Computed values

Formula  System  Theory  Remark  Result
Si–Si cleavage step in silicon wet etching by aqueous HF$_{2}$⁻ with NH$_{4}$⁺ (cluster model Si(OH)$_{3}$-SiH$_{3}$)  3 extra explicit H2O, [preassociated etchant] = 1 M, associative mechanism  ωB97M-V/SMD//B3LYP-D4  this method missed its lab check  electronic energy of the third intermediate relative to the separated reactants (with the bond broken and a new group on the center) -15.8 kJ/mol; electronic energy of the fourth transition state relative to the separated reactants (2 H transfers) 7.2 kJ/mol; electronic energy of the product complex relative to the separated reactants -170.8 kJ/mol
breaking of the Si-N bond by F⁻(aq) in silicon nitride modeled as the cluster Si(NH$_{2}$)(OH)$_{2}$-NH$_{2}$  3 additional explicit water molecules, 1 M etchant, associative mechanism  ωB97M-V/SMD//B3LYP-D4  this method missed its lab check  electronic energy of the third intermediate relative to the separated reactants (adduct) -49.6 kJ/mol; electronic energy of the fourth transition state relative to the separated reactants (Si-N breaks) -43.2 kJ/mol; electronic energy of the product complex relative to the separated reactants -83.2 kJ/mol